Within ωB97M-V//ωB97X-D3(BJ), the gas-phase dissociation RuH2(CO)2 → RuH(CO)2 + H (remark: not checked against measurements) is found to have a BDE(0 K) of 2.90 eV. Within r2SCAN-D4//ωB97X-D3(BJ), the gas-phase dissociation SiMe3(OH) → SiMe3 + OH (remark: not checked against measurements) is found to have a BDE(0 K) of 5.36 eV. the gas-phase dissociation GaMe2(hfac) → GaMe2 + hfac (hfac: hexafluoroacetylacetonato) was studied in B2GP-PLYP-D3(BJ)//ωB97X-D3(BJ) (remark: not checked against measurements), where its BDE(0 K) equals 5.14 eV. Within ωB97M-V//ωB97X-D3(BJ), cleavage of the RuF(CO)2–F bond in gas-phase RuF2(CO)2 (remark: not checked against measurements; a ground state's spin is unsure) is found to have a BDE(0 K) of 3.31 eV.